Computed values

optB88-vdW gives CuGeIn [F-43m] (in the LiInGe lattice) an electronic density of states near the Fermi level (within about 0.2 eV) of 0.325 states/eV per atom and a Fermi velocity averaged over the Fermi surface of 8.325 10⁵ m/s.

DFT-r2SCAN gives palladium an electronic density of states near the Fermi level (within about 0.2 eV) of 2.146 states/eV per atom, a Fermi velocity averaged over the Fermi surface of 2.937 10⁵ m/s, a polarization-averaged intraband plasma energy of 7.278 eV and an orientationally averaged ρλ figure of merit of 4.473 10⁻¹⁶ Ω m². When it is measured, the plasma energy is 6.5 eV (crystalline, Drude fit).

DFT-PBEsol gives rock-salt scandium monoselenide [Fm-3m] (ε_biax = +1% in the (001) plane) an electronic density of states near the Fermi level (within about 0.2 eV) of 0.609 states/eV per atom, a Fermi velocity averaged over the Fermi surface of 6.530 10⁵ m/s, an E(ε) − E(0) of 2.967 meV/atom and a half-trace of the in-plane stress tensor (compression negative) of 2.319 GPa.

r2SCAN+SOC predicts that HfTiAl2 [P4/mmm] has an electronic density of states near the Fermi level (within about 0.2 eV) of 0.723 states/eV per atom and a Fermi velocity averaged over the Fermi surface of 4.483 10⁵ m/s.

PBEsol+SOC predicts that GdIr2Ga2 [I4/mmm] (-1% uniaxial strain along [001]) has an electronic density of states near the Fermi level (within about 0.2 eV) of 0.543 states/eV per atom, a maximum atom-resolved spin moment of 6.763 μB and a highest atom-resolved orbital moment mL in absolute value of 0.038 μB.

DFT-PBEsol gives LaFe2 [Fd-3m] an electronic density of states near the Fermi level (within about 0.2 eV) of 1.121 states/eV per atom, a spin polarization near the Fermi level of -43.40 % and a maximum atom-resolved spin moment of 1.896 μB.

mBEEF gives AlBCr2 [P63/mmc] an electronic density of states near the Fermi level (within about 0.2 eV) of 0.696 states/eV per atom.

TASK predicts that Al2CuSe4 [I-42m] has an electronic density of states near the Fermi level (within about 0.2 eV) of 0.604 states/eV per atom.

DFT-r2SCAN gives CoTa2 [I4/mcm] an electronic density of states near the Fermi level (within about 0.2 eV) of 0.836 states/eV per atom, a polarization-averaged intraband plasma energy of 3.706 eV, a Drude plasma frequency for light polarized in the basal plane of 3.769 eV, a Drude plasma frequency for light polarized along c of 3.577 eV, an orientationally averaged ρλ figure of merit of 12.30 10⁻¹⁶ Ω m² and a basal-plane ρλ of 12.15 10⁻¹⁶ Ω m².

r2SCAN+SOC predicts that WGeSi [Cmmm] has an electronic density of states near the Fermi level (within about 0.2 eV) of 0.125 states/eV per atom.

HSE12s predicts that Ag2Au3In [P-6m2] (+2.25% shear deformation between [11-20] and [0001]) has an electronic density of states near the Fermi level (within about 0.2 eV) of 0.224 states/eV per atom, an E(ε) − E(0) of 0.421 meV/atom and a shear stress of 0.401 GPa.

DFT (LDA) predicts that TiCuAl2 [P4/mmm] has an electronic density of states near the Fermi level (within about 0.2 eV) of 0.451 states/eV per atom and a Fermi velocity averaged over the Fermi surface of 4.616 10⁵ m/s.

rVV10 predicts that AgBrCl [P21/m] (+2% [010] uniaxial strain) has an electronic density of states near the Fermi level (within about 0.2 eV) of 0.698 states/eV per atom, an E(ε) − E(0) of 1.263 meV/atom and a longitudinal stress in uniaxial tension (+) or compression (−) of 0.784 GPa.

SCAN gives tantalum disilicide [Fddd] (+4.5% shear deformation between [100] and [001]) an electronic density of states near the Fermi level (within about 0.2 eV) of 0.258 states/eV per atom.

SG4 predicts that ordered Hf0.25Zr0.75B [Cm] has an electronic density of states near the Fermi level (within about 0.2 eV) of 0.701 states/eV per atom.

BEEF-vdW predicts that WCo2B4 [Immm] has an electronic density of states near the Fermi level (within about 0.2 eV) of 0.250 states/eV per atom.